DFT results

According to sX-LDA, the neutral I self-interstitial (Iᵢ) in AcHgO₆I (P312) (simulation box of 27 atoms) (remark: doubtful) has a computed widest DOS gap near the Fermi level EF of 1.050 eV.